La2OTe2 [Ibam], lattice fixed to that of La2OSe2; HSE06; calculated minimum direct energy gap 0.858 eV
Rh2PtSn [P4/mmm]; PET-OMat-S (machine-learned potential); enthalpy of formation -0.33 eV per atom